DFT results

| formula | space group | method | result | observed |
|---|---|---|---|---|
| MnSe2 | Pnnm | r2SCAN | magnetic moment 0.00 μB per atom | MnSe2 (P-3m1): saturation moment per atom 1.3 μB (monolayer, film, approximate, MBE-grown on GaSe-seeded GaAs) |
| monoclinic BaTeO2(SO4) | P21 | r²SCAN+rVV10 | theoretical minimum vertical gap between the valence and conduction bands 3.22 eV | - |